{"formula": "Cs₂KScBr₆", "sg": "Fm3̄m", "xc": "r²SCAN+rVV10", "mean electron mass [electron masses]": 3.20}
{"formula": "SrCa₃Mn₃TiO₁₂", "sg": "Amm2", "xc": "r²SCAN+U", "mean electron mass [electron masses]": 0.43}
{"formula": "Rb₃CaPb₂Cl₉", "sg": "P3̄m1", "xc": "r²SCAN+rVV10", "mean electron mass [electron masses]": 0.86}
{"formula": "C11H18O3", "sg": "P21", "xc": "r²SCAN+rVV10", "mean electron mass [electron masses]": 4.10}
{"formula": "ordered TlI₀.₂Cl₀.₈", "sg": "C2/m", "xc": "r²SCAN+rVV10", "mean electron mass [electron masses]": 0.35}
{"formula": "Na₂MgHfS₄", "sg": "P2/m", "xc": "r2SCAN meta-GGA", "mean electron mass [electron masses]": 0.61}
{"formula": "Fr₃Sr₂F₇", "sg": "I4/mmm", "xc": "r2SCAN meta-GGA", "mean electron mass [electron masses]": 0.44}
{"formula": "TlCrRuO₆", "sg": "P312", "xc": "r2SCAN meta-GGA", "mean electron mass [electron masses]": 2.80}
{"formula": "C₁₀H₇ClO", "sg": "Pna2₁", "xc": "r²SCAN+rVV10", "mean electron mass [electron masses]": 2.40}
{"formula": "BiCuMo₂O₈", "sg": "P1", "xc": "r2SCAN meta-GGA", "mean electron mass [electron masses]": 1.40}
{"formula": "NaErW2O8", "sg": "I-4", "xc": "r2SCAN meta-GGA", "mean electron mass [electron masses]": 2.50}
{"formula": "C3H14FGe2InN2O7", "sg": "P-1", "xc": "r²SCAN+rVV10", "mean electron mass [electron masses]": 0.69}